Computed values

derived from G0W0 from r2SCAN (with r2SCAN's spin-orbit coupling added) run on Na5MgSnSb (space group R3m) finished: calculated absolute difference between the G0W0+SOC band gap and 0.8 eV = 0.29 eV